Calculated properties

Rb2AgNbS4 (Fddd) | r2SCAN+rVV10 | rubidium electric field gradient (V$_{zz}$) 1.60 ×10²¹ V/m² | quadrupole asymmetry parameter for rubidium 0.22 | absolute value of eQV_zz/h at the rubidium nucleus 5.18 MHz | highest nuclear quadrupole resonance frequency of rubidium 2.61 MHz | silver electric field gradient (V$_{zz}$) -5.02 ×10²¹ V/m² | quadrupole asymmetry parameter for silver 0.20
Sr7CaMnTi7O24 (R3m) | r2SCAN+U | calcium electric field gradient (V$_{zz}$) -0.13 ×10²¹ V/m² | quadrupole asymmetry parameter for calcium 0.00 | absolute value of eQV_zz/h at the calcium nucleus 0.128 MHz | highest nuclear quadrupole resonance frequency of calcium 0.027 MHz | manganese electric field gradient (V$_{zz}$) -0.103 ×10²¹ V/m² | quadrupole asymmetry parameter for manganese 0.00
trigonal BaIn$_2$Ge$_2$ (P$\bar{3}$m1) | r2SCAN | barium electric field gradient (V$_{zz}$) -0.41 ×10²¹ V/m² | quadrupole asymmetry parameter for barium 0.00 | absolute value of eQV_zz/h at the barium nucleus 2.31 MHz | highest nuclear quadrupole resonance frequency of barium 1.16 MHz | indium electric field gradient (V$_{zz}$) 2.66 ×10²¹ V/m² | quadrupole asymmetry parameter for indium 0.00
orthorhombic Y$_2$ScTe$_3$ (Immm) | r2SCAN+rVV10 | yttrium electric field gradient (V$_{zz}$) -1.37 ×10²¹ V/m² | quadrupole asymmetry parameter for yttrium 0.09 | scandium electric field gradient (V$_{zz}$) 1.02 ×10²¹ V/m² | quadrupole asymmetry parameter for scandium 0.19 | absolute value of eQV_zz/h at the scandium nucleus 5.45 MHz | highest nuclear quadrupole resonance frequency of scandium 1.16 MHz
orthorhombic FeNi$_3$ (Pmmm) | r2SCAN | iron electric field gradient (V$_{zz}$) -2.75 ×10²¹ V/m² | quadrupole asymmetry parameter for iron 0.08
Nb3GaN (Cmcm) | r2SCAN | gallium electric field gradient (V$_{zz}$) -3.81 ×10²¹ V/m² | quadrupole asymmetry parameter for gallium 0.52 | absolute value of eQV_zz/h at the gallium nucleus 15.8 MHz | highest nuclear quadrupole resonance frequency of gallium 8.22 MHz | nitrogen electric field gradient (V$_{zz}$) -1.65 ×10²¹ V/m² | quadrupole asymmetry parameter for nitrogen 0.71
rhombohedral Li$_2$TlSbBr$_6$ (R$\bar{3}$) | r2SCAN+rVV10 | lithium electric field gradient (V$_{zz}$) 0.00 ×10²¹ V/m² | thallium electric field gradient (V$_{zz}$) -8.58 ×10²¹ V/m² | quadrupole asymmetry parameter for thallium 0.00 | antimony electric field gradient (V$_{zz}$) 0.69 ×10²¹ V/m² | quadrupole asymmetry parameter for antimony 0.00 | absolute value of eQV_zz/h at the antimony nucleus 9.09 MHz
tetragonal TiPt$_2$Au (P4/mmm) | r2SCAN | titanium electric field gradient (V$_{zz}$) 1.43 ×10²¹ V/m² | quadrupole asymmetry parameter for titanium 0.00 | absolute value of eQV_zz/h at the titanium nucleus 8.53 MHz | highest nuclear quadrupole resonance frequency of titanium 1.83 MHz